formula; symmetry; functional; electron density-of-states effective mass [m_e]; effective density of states at the conduction band edge at 300 K [per cm³]; CB1–CB2 separation [eV]; hole effective mass mp* [m_e]; density of states effective mass of holes [m_e]; valence band effective density of states Nv at 300 K [per cm³]
La2(CN2)3; R-3c; DFT-r2SCAN; 1.7; 5.4e+19; 0.03; 3.3; 14; 1.3e+21
BaSb₂S₄; Cc, #9; r2SCAN+rVV10; 2.0; 7.3e+19; 0.20; 1.6; 3.0; 1.3e+20